DFT results

C replacing B (CB) in Pd2B in Pnnm, no. 58 (1/8 substitution) was studied in DFT (PBEsol), where its ΔE_sub equals 1.87 eV.
Within r2SCAN+rVV10+SOC, Cl substituting for Se in Sc2SeS in P63/mmc (1 in 8) is found to have a ΔE_sub of 0.79 eV.